DFT results

Compound & Symmetry & Method & Result \\
\hline
Ni4Ga3Si & R3 & r²SCAN & solar absorptivity of a planar surface 46 %; localized surface plasmon resonance quality factor −ε_1/ε_2 at 532 nm 0.00; R at 532 nm 53 %; T_vis (daylight, 10 nm thick film) 21 %; 532 nm reflectivity contrast between light polarizations 0 points \\
Mg₃Pt₃Sn₂Ge & Imm2 & r²SCAN & solar absorptivity of a planar surface 24 %; localized surface plasmon resonance quality factor −ε_1/ε_2 at 532 nm 2.22; R at 532 nm 75 %; T_vis (daylight, 10 nm thick film) 59 %; 532 nm reflectivity contrast between light polarizations 1 points; second-highest principal plasma energy divided by the highest 0.93 \\
Sr₂MgAl₃ & P6₃/mmc & r²SCAN & solar absorptivity of a planar surface 35 %; localized surface plasmon resonance quality factor −ε_1/ε_2 at 300 nm 0.60; R at 300 nm 54 %; T_vis (daylight, 10 nm thick film) 27 % \\
K₂PtSn₂ & Cmmm & r2SCAN+rVV10 & solar absorptivity of a planar surface 54 %; localized surface plasmon resonance quality factor −ε_1/ε_2 at 633 nm 0.39; R at 633 nm 48 %; T_vis (daylight, 10 nm thick film) 63 %; 633 nm reflectivity contrast between light polarizations 35 points \\
LiInSb & F-43m & r²SCAN & solar absorptivity of a planar surface 55 %; localized surface plasmon resonance quality factor −ε_1/ε_2 at 300 nm 0.37; R at 300 nm 55 %; T_vis (daylight, 10 nm thick film) 24 % \\
Zr₂NCl₂ & P-3m1 & r2SCAN+rVV10 & solar absorptivity of a planar surface 49 %; localized surface plasmon resonance quality factor −ε_1/ε_2 at 633 nm 0.00; R at 633 nm 52 % \\
Zr₅Pb₃Sb & P6₃/mcm & r²SCAN & solar absorptivity of a planar surface 48 %; localized surface plasmon resonance quality factor −ε_1/ε_2 at 300 nm 0.00; R at 300 nm 49 %; T_vis (daylight, 10 nm thick film) 29 %; 300 nm reflectivity contrast between light polarizations 3 points; second-highest principal plasma energy divided by the highest 0.57 \\
Mg₂In₃Te₅ & Immm & r2SCAN+rVV10 & solar absorptivity of a planar surface 56 %; localized surface plasmon resonance quality factor −ε_1/ε_2 at 1064 nm 0.40; R at 1064 nm 44 %; T_vis (daylight, 10 nm thick film) 31 %; 1064 nm reflectivity contrast between light polarizations 71 points \\
HgCd & P6/mmm & r2SCAN+rVV10 & solar absorptivity of a planar surface 19 %; localized surface plasmon resonance quality factor −ε_1/ε_2 at 633 nm 0.69; R at 633 nm 69 % \\
SrPd₄B & Pnma & r²SCAN & solar absorptivity of a planar surface 41 %; localized surface plasmon resonance quality factor −ε_1/ε_2 at 633 nm 0.34; R at 633 nm 57 %; T_vis (daylight, 10 nm thick film) 30 %; 633 nm reflectivity contrast between light polarizations 8 points; second-highest principal plasma energy divided by the highest 0.71 \\
MgPt₂Ga & Fm-3m & r²SCAN & solar absorptivity of a planar surface 30 %; localized surface plasmon resonance quality factor −ε_1/ε_2 at 800 nm 1.94; R at 800 nm 81 %; T_vis (daylight, 10 nm thick film) 46 %; 800 nm reflectivity contrast between light polarizations 0 points \\
B2 PdBe & - & r2SCAN+rVV10 & solar absorptivity of a planar surface 32 %; localized surface plasmon resonance quality factor −ε_1/ε_2 at 532 nm 0.35; R at 532 nm 50 %; T_vis (daylight, 10 nm thick film) 40 %; 532 nm reflectivity contrast between light polarizations 0 points; second-highest principal plasma energy divided by the highest 1 \\